Zr2Se [Pnnm]
functional: r²SCAN
hyperbolic bandwidth: 0.00 eV
chroma C*: 3
lightness index L*: 77
a*: 0.00
color coordinate b*: 3
lowest plasma energy ħω_p over all polarisations: 1.59 eV

Ho3Pt4Al7 [C2/m]
functional: r²SCAN
hyperbolic bandwidth: 0.00 eV
chroma C*: 6
lightness index L*: 82
a*: -1
color coordinate b*: 6
lowest plasma energy ħω_p over all polarisations: 2.46 eV

Sc3RuC4 [Immm]
functional: r²SCAN
hyperbolic bandwidth: 0.11 eV
chroma C*: 1
lightness index L*: 72
a*: 1
color coordinate b*: 0.0
lowest plasma energy ħω_p over all polarisations: 1.74 eV

CaIn2Sb2 [P6_3/mmc]
functional: r²SCAN+rVV10
hyperbolic bandwidth: 0.00 eV
chroma C*: 5
lightness index L*: 75
a*: -1
color coordinate b*: -5
α_sol (flat surface): 57 %

Fe5Zn4 [I4/mmm]
functional: r²SCAN
hyperbolic bandwidth: 0.00 eV
chroma C*: 6
lightness index L*: 80
a*: 3
color coordinate b*: 5
lowest plasma energy ħω_p over all polarisations: 5.58 eV

TmMgGa [P-62m]
functional: r²SCAN
hyperbolic bandwidth: 0.00 eV
chroma C*: 2
lightness index L*: 83
a*: -1
color coordinate b*: 2
lowest plasma energy ħω_p over all polarisations: 1.49 eV

Nb3Mo2Ru [Cmmm]
functional: r²SCAN
hyperbolic bandwidth: 0.00 eV
chroma C*: 4
lightness index L*: 83
a*: 1
color coordinate b*: 4
lowest plasma energy ħω_p over all polarisations: 5.25 eV

BaPt2Sb2 [C2/m]
functional: r²SCAN+rVV10
hyperbolic bandwidth: 0.00 eV
chroma C*: 8
lightness index L*: 72.3
a*: 3
color coordinate b*: 8
lowest plasma energy ħω_p over all polarisations: 2.49 eV

Mg5In2 [Ibam]
functional: r²SCAN
hyperbolic bandwidth: 0.00 eV
chroma C*: 2
lightness index L*: 91
a*: 0.00
color coordinate b*: -2
lowest plasma energy ħω_p over all polarisations: 5.04 eV

LiCu2Au8 [C2/m]
functional: r²SCAN
hyperbolic bandwidth: 0.00 eV
chroma C*: 13
lightness index L*: 84
a*: 3
color coordinate b*: 12
lowest plasma energy ħω_p over all polarisations: 6.79 eV

HgCd2 [I4/mmm]
functional: r²SCAN
hyperbolic bandwidth: 0.00 eV
chroma C*: 5
lightness index L*: 91
a*: 0.00
color coordinate b*: -4
lowest plasma energy ħω_p over all polarisations: 7.95 eV

Hf5N2 [C2/c]
functional: r²SCAN
hyperbolic bandwidth: 0.00 eV
chroma C*: 2
lightness index L*: 73
a*: 1
color coordinate b*: 2
lowest plasma energy ħω_p over all polarisations: 2.13 eV

Co2ZnSi [P4/mmm]
functional: r²SCAN
hyperbolic bandwidth: 0.00 eV
chroma C*: 6
lightness index L*: 77
a*: 2
color coordinate b*: 6
lowest plasma energy ħω_p over all polarisations: 4.19 eV

Y3Ni4B4C3 [I4/mmm]
functional: r²SCAN
hyperbolic bandwidth: 0.00 eV
chroma C*: 2
lightness index L*: 76.2
a*: 2
color coordinate b*: -1
lowest plasma energy ħω_p over all polarisations: 2.62 eV

MnGa4 [Im-3m]
functional: r²SCAN
hyperbolic bandwidth: 0.00 eV
chroma C*: 7
lightness index L*: 78
a*: -5
color coordinate b*: -5
lowest plasma energy ħω_p over all polarisations: 4.11 eV

HfNiP [Pnma]
functional: r²SCAN
hyperbolic bandwidth: 0.00 eV
chroma C*: 5
lightness index L*: 75
a*: 2
color coordinate b*: 5
lowest plasma energy ħω_p over all polarisations: 2.35 eV

Sc4Ni4Ge7 [I4/mmm]
functional: r²SCAN
hyperbolic bandwidth: 0.00 eV
chroma C*: 0.0
lightness index L*: 74
a*: 0.00
color coordinate b*: 0.0
lowest plasma energy ħω_p over all polarisations: 2.14 eV

Sr2PtZn3 [Fmmm]
functional: r²SCAN
hyperbolic bandwidth: 0.00 eV
chroma C*: 11
lightness index L*: 83
a*: -5
color coordinate b*: 9
lowest plasma energy ħω_p over all polarisations: 3.37 eV

Sr2ZnIn3 [Cm]
functional: r²SCAN
hyperbolic bandwidth: 0.00 eV
chroma C*: 1
lightness index L*: 82
a*: -1
color coordinate b*: 1
lowest plasma energy ħω_p over all polarisations: 2.88 eV

ZrTaN [P4/nmm]
functional: r²SCAN
hyperbolic bandwidth: 0.00 eV
chroma C*: 14
lightness index L*: 78.4
a*: 0.00
color coordinate b*: 14
lowest plasma energy ħω_p over all polarisations: 4.57 eV

Pt2MnSi [Pmmm]
functional: r²SCAN
hyperbolic bandwidth: 0.00 eV
chroma C*: 4
lightness index L*: 77
a*: 3
color coordinate b*: 2
lowest plasma energy ħω_p over all polarisations: 3.34 eV

Mn5GeB2 [I4/mcm]
functional: r²SCAN
hyperbolic bandwidth: 0.00 eV
chroma C*: 5
lightness index L*: 78
a*: 0.00
color coordinate b*: 5
lowest plasma energy ħω_p over all polarisations: 2.42 eV

CoTa6C3S6 [C2/m]
functional: r²SCAN
hyperbolic bandwidth: 0.46 eV
chroma C*: 6
lightness index L*: 65.1
a*: -1
color coordinate b*: -6
lowest plasma energy ħω_p over all polarisations: 0.97 eV

FeSiB [C2/m]
functional: r²SCAN
hyperbolic bandwidth: 0.00 eV
chroma C*: 2
lightness index L*: 76
a*: 0.00
color coordinate b*: 1.4
lowest plasma energy ħω_p over all polarisations: 0.78 eV

δ-TaN [Fm-3m]
functional: r²SCAN
hyperbolic bandwidth: 0.00 eV
chroma C*: 2
lightness index L*: 96.3
a*: 2
lowest plasma energy ħω_p over all polarisations: 10.99 eV
second-highest principal plasma energy divided by the highest: 1

Sc3Cu4Ge4 [Immm]
functional: r²SCAN
hyperbolic bandwidth: 0.00 eV
chroma C*: 1
lightness index L*: 76
a*: 0.00
color coordinate b*: 0.0
lowest plasma energy ħω_p over all polarisations: 2.37 eV

BaIn2Al2 [I4/mmm]
functional: r²SCAN
hyperbolic bandwidth: 0.08 eV
chroma C*: 4
lightness index L*: 82.4
a*: 0.00
color coordinate b*: -4
lowest plasma energy ħω_p over all polarisations: 2.44 eV

Zr4GeSb7 [Pm]
functional: r²SCAN
hyperbolic bandwidth: 0.00 eV
chroma C*: 1
lightness index L*: 77
a*: 0.00
color coordinate b*: -1
lowest plasma energy ħω_p over all polarisations: 1.07 eV

Fe5Co4 [I4/mmm]
functional: r²SCAN
hyperbolic bandwidth: 0.00 eV
chroma C*: 2
lightness index L*: 77
a*: 1
color coordinate b*: 2
lowest plasma energy ħω_p over all polarisations: 6.75 eV

YNi4Cu8 [I4/mmm]
functional: r²SCAN
hyperbolic bandwidth: 0.00 eV
chroma C*: 1
lightness index L*: 80.9
a*: 0.00
color coordinate b*: 1
lowest plasma energy ħω_p over all polarisations: 3.96 eV

SmFeCo [Imma]
functional: r²SCAN
hyperbolic bandwidth: 0.00 eV
chroma C*: 2
lightness index L*: 80
a*: 1
color coordinate b*: 2
lowest plasma energy ħω_p over all polarisations: 3.18 eV

Sc5SbSe4 [Immm]
functional: r²SCAN+rVV10
hyperbolic bandwidth: 0.00 eV
chroma C*: 6
lightness index L*: 54.7
a*: 5
color coordinate b*: -3
lowest plasma energy ħω_p over all polarisations: 4.03 eV